freestanding HfO2 membrane with (100) faces and 8 cation layers, derived from the cubic Fm-3m polymorph, bare, held to its symmetry / r²SCAN+rVV10 (remark: this method missed its lab check; keeps its phase only while its symmetry is held) / deviation of the cation interplanar spacing d_1,2 from its bulk value (planes indexed from the surface, averaged over the two film surfaces): -2.7 % / deviation of the cation interplanar spacing d_2,3 from its bulk value (planes indexed from the surface, averaged over the two film surfaces): 0.8 % / deviation of the cation interplanar spacing d_3,4 from its bulk value (planes indexed from the surface, averaged over the two film surfaces): -0.2 % / deviation of the cation interplanar spacing d_4,5 from its bulk value (planes indexed from the surface, averaged over the two film surfaces): 0.0 %